[r²SCAN] monoclinic Ag₂MoTe₄O₁₂ (C2/c, #15): ΔHf = -1.2 eV/atom
[HSE06 with spin–orbit coupling] orthorhombic SrCaZnSbAs (Cmc2₁, #36): undoped conductivity σ divided by scattering time τ at 600 K = 0.00091 ×10¹⁸ per Ω m s, undoped conductivity σ divided by scattering time τ at 900 K = 0.025 ×10¹⁸ per Ω m s
[HSE06 with spin–orbit coupling] tetragonal MgIn₂GeN₄ (I4̄2m, #121), electron transport: peak relaxation-time-normalized power factor at 300 K = 1.7 ×10¹⁰ W/(m K² s), peak relaxation-time-normalized power factor at 600 K = 4.6 ×10¹⁰ W/(m K² s), peak relaxation-time-normalized power factor at 900 K = 8.2 ×10¹⁰ W/(m K² s)
[HSE06] YAG (Y₃Al₅O₁₂) (Ia3̄d, #230), electron transport: peak relaxation-time-normalized power factor at 300 K = 4.1 ×10¹⁰ W/(m K² s), peak relaxation-time-normalized power factor at 600 K = 12 ×10¹⁰ W/(m K² s), peak relaxation-time-normalized power factor at 900 K = 16 ×10¹⁰ W/(m K² s)